Computed values

When Mg1 Pt1 Sc1 (space group Cmcm, No. 63) is calculated with r2SCAN, the phonon-limited resistivity at 300 K is 21.3 μΩ cm.

When C2 Ti1 W2 (space group Immm, No. 71) is calculated with PBEsol, the phonon-limited resistivity at 300 K is 18.9 μΩ cm.